| compound | space group | theory | result | lab value |
|---|---|---|---|---|
| orthorhombic antimony selenobromide | Pnma | r²SCAN+rVV10 | calculated smallest direct band-gap energy E_g,dir 1.76 eV; calculated energy gap including spin-orbit interaction 1.44 eV | band gap 1.84 eV (SbSI type) |
| triclinic Cs4Pd(PO4)2 | P-1 | DFT-r2SCAN | calculated smallest direct band-gap energy E_g,dir 2.41 eV | - |